Computed values

When tetragonal Ga$_{3}$BP$_{4}$ (P$\bar{4}$m2) (+0.75% equibiaxial strain in (001)) is calculated with GFN1-xTB (tight binding), the mean atomic volume is 20.0 Å3/atom.
When Sn2O3 (R-3) is calculated with DFT-LDA, the calculated lowest direct band-gap energy E$_{dir}$ is 2.594 eV.